Computed values

We ran DFT (PBEsol) on W3MoO12 (I4mm, tetragonal) (uniaxial [110] strain of -1.6%) and found that its average volume per atom is 13.9 Å³/atom.
When Mo3ReS8 (Imm2, orthorhombic) is calculated with vdW-DF, the average volume per atom is 19.9 Å³/atom.
When Pt3Cu (Pmmm) is calculated with DFT (LDA), the average volume per atom is 14.0 Å³/atom.
We ran DFT (PBE) on InAuO (Cmme, orthorhombic) and found that its average volume per atom is 21.6 Å³/atom.